Computed values

Crystal & Symmetry & System & experiment & Theory & Result \\
\hline
cubic BAs & - & [110], [001] shear strain component = +3.6% & unstrained BAs (zincblende, F-43m): thermal conductivity 1260 W/(m K) (single crystal, 298 K, isotopically pure 10B, highest of many spots, time-domain thermoreflectance) & r²SCAN & lowest optical phonon at the zone centre (negative if imaginary) 680.3 cm⁻¹; mean lattice thermal conductivity at 300 K 1341 W/(m K); mean lattice thermal conductivity at 300 K with a single isotope of each element 1573 W/(m K) \\
orthorhombic intermetallic Ta2Ni2Sn & Cmmm, orthorhombic & with the lattice vectors of Zr2Ni2Sn & - & PET-OMat-S (machine-learned potential) & lowest optical phonon at the zone centre (negative if imaginary) 53.35 cm⁻¹ \\
BeHgS2 & P-4m2 & - & - & PET-MAD-S 1.6+D3(BJ) (machine-learned potential) & lowest optical phonon at the zone centre (negative if imaginary) 63.60 cm⁻¹ \\
cubic intermetallic TiNb & Fd-3m, cubic & - & - & PBEsol & lowest optical phonon at the zone centre (negative if imaginary) 105.3 cm⁻¹ \\
rhombohedral GaAl3P2Bi2 & R3m, rhombohedral & (0001) in-plane biaxial strain of +0.75% & - & PBEsol & lowest optical phonon at the zone centre (negative if imaginary) 26.47 cm⁻¹ \\
orthorhombic SrPtO3 (strontium platinum oxide) & Imma, orthorhombic & - & - & HSE06 & lowest optical phonon at the zone centre (negative if imaginary) 103.2 cm⁻¹ \\
rhombohedral intermetallic TaNbCuAl3 & R3m, rhombohedral & uniaxial [1-100] strain of +2%, laterally clamped & - & PET-MAD-S 1.6 (machine-learned potential) & lowest optical phonon at the zone centre (negative if imaginary) 108.2 cm⁻¹ \\
hexagonal AuHf4C2S & P-6m2, hexagonal & - & - & MACE-MPA-0 (machine-learned potential) & lowest optical phonon at the zone centre (negative if imaginary) 50.91 cm⁻¹ \\
tetragonal BaNaTeF & P4/nmm, tetragonal & - & - & PBEsol & lowest optical phonon at the zone centre (negative if imaginary) 62.66 cm⁻¹; mean electronic relative permittivity 4.708; long-wavelength refractive index (mean over directions) 2.170; birefringence (extraordinary less ordinary index) -0.130 \\
trigonal CaAu2Se2 (calcium gold selenide) & P-3m1, trigonal & with the lattice vectors of CaAg2Se2 & - & MACE-MPA-0 (machine-learned potential) & lowest optical phonon at the zone centre (negative if imaginary) 27.55 cm⁻¹ \\
TaCu2In & Fm-3m & +3% biaxial strain in the (110) plane, other dimensions held & - & PET-OMat-S (machine-learned potential) & lowest optical phonon at the zone centre (negative if imaginary) 109.8 cm⁻¹ \\
tetragonal Ga6P2As3Sb & P-4m2, tetragonal & (001) in-plane biaxial strain of +1% & - & SevenNet-0 (machine-learned potential) & lowest optical phonon at the zone centre (negative if imaginary) 41.80 cm⁻¹ \\
CdHg5Te6 & P3m1 & - & - & BEEF-vdW & lowest optical phonon at the zone centre (negative if imaginary) 13.29 cm⁻¹ \\
tetragonal SnHg2SiAs4 & I-4, tetragonal & (001) in-plane biaxial strain of +2% & - & PBEsol & lowest optical phonon at the zone centre (negative if imaginary) 23.26 cm⁻¹ \\
Na2LiOCl & P4/mmm & - & - & PBEsol & lowest optical phonon at the zone centre (negative if imaginary) 96.89 cm⁻¹; mean electronic relative permittivity 2.918; long-wavelength refractive index (mean over directions) 1.708; birefringence (extraordinary less ordinary index) -0.033 \\
tetragonal BeZnS2 (beryllium zinc sulfide) & P-4m2, tetragonal & - & - & PBEsol & lowest optical phonon at the zone centre (negative if imaginary) 144.2 cm⁻¹; mean electronic relative permittivity 5.749; long-wavelength refractive index (mean over directions) 2.398; birefringence (extraordinary less ordinary index) 0.026 \\